SG4 gives ordered Hf0.5Zr1.5Se3 (R3) (remark: doubtful: it includes the strain energy of another functional's geometry) an energy relative to the composition-weighted average of Hf2Se3 and Zr2Se3 in their R-3 forms of 0.386 meV per atom.